Calculated properties

CuAu₃ (Pmmn) was studied in r²SCAN, where its compression modulus equals 152 GPa.

Within rev-vdW-DF2, Pt₂TiS₂Se₄ (P3m1) (on the lattice of ZrPt2S2Se4) is found to have a D(E) averaged from about 0.2 eV below to about 0.2 eV above EF of 0.329 states/eV per atom.